Simulation summary

DFT (LDA) run on a 5-layer stack of MoS2 in AbA BcB CaC AbA BaB stacking, sites lettered from the bottom, anions in capitals (remark: not checked against measurements) finished: lattice parameter fixed to that of the isolated monolayer = 3.120 angstrom, potential step (top vacuum minus bottom vacuum) = -249.7 mV, 2D electric polarization along the upward surface normal = -2.211 pC/m
HSE06 ΔSCF on r²SCAN+rVV10 geometries run on amorphous SiO2 surface at a coverage of 4.1 OH per nm², F atom (bonded to B; one of 2 alike) of intact adsorbed BF3, coverage 0.69 per nm² (remark: its lab check passed, but had no case like this; one small patch, and a learned potential made the glass; the surface is metastable, as it has a lower form; at best metastable, as a reacted form is lower) finished: F 1s core-level binding energy (CLBE, from the surface's pre-adsorption vacuum level, aligned to one measured peak) = 692.23 eV
DFT (PBEsol) run on rutile TiO2, (001) film strained 50% of the way to the lattice of MoO2, space group I-4, the ideal rutile cell's axes a ≤ b (remark: the same calculation in PBEsol on the r2SCAN+rVV10 structure missed its lab check) finished: a-axis high-frequency permittivity ε∞ = 6.52, ε∞ (E ∥ b) = 6.52, clamped-ion dielectric constant in the c direction = 8.43
ωB97X-D3(BJ) run on gaseous TaCl5(OH2)⁻, doublet, anion of: aquapentachlorotantalum finished: shortest center-to-ligand Ta-Cl distance = 2.331 angstrom, longest center-to-ligand Ta–Cl distance = 2.451 angstrom, Ta–O distance = 2.318 angstrom, narrowest Cl–Ta–Cl angle = 87 deg, max. bond angle Cl-Ta-Cl = 169 deg, narrowest Cl–Ta–O angle = 77 deg
PBEsol ΔSCF on r²SCAN+rVV10 geometries run on clean amorphous InGaZnO4 surface, surface O atom (bonded to Ga, and to C of the adsorbate; 0.3 Å below the adsorbate-free surface's top heavy atom) beside reacted CF2 (split into CF (on Ga and O) and F (on Ga and Zn)), coverage 0.86 per nm² (remark: its lab check passed, but had no case like this; one small patch, and a learned potential made the glass; other products may be lower; less sure, as electrons probably drifted into a level that the hole pulls down) finished: O 1s core-level binding energy (CLBE, from the surface's pre-adsorption vacuum level, aligned to one measured peak) = 539.72 eV, ΔEB(O 1s) relative to the substrate line = 3.63 eV
ωB97M-V//ωB97X-D3(BJ) run on gaseous SnCl3(NCMe), name: (acetonitrile)trichlorotin (remark: not checked against measurements) finished: adiabatic ionization energy = 6.70 eV
BEEF-vdW on rescaled rev-vdW-DF2 geometries run on γ-TiAl(110) slab with one S-for-Al substitution 5.5 Å from its Al-terminated surface, indices of the four-atom cell (remark: the same calculation in rev-vdW-DF2 missed its lab check on pure metals) finished: incorporation energy of S in place of Al (vs. gaseous H2S less H2 for S, crystalline Al for the removed atom) = 0.53 eV
HSE06-D3(BJ)//r²SCAN+rVV10 run on Cu2O(100) with 5.6 bridging OH/nm² (model of native copper oxide), pyridine adsorbed, 1.43 nm² cell (remark: not checked against measurements) finished: adsorption energy for molecular (undissociated) adsorption, negative if favorable = -0.79 eV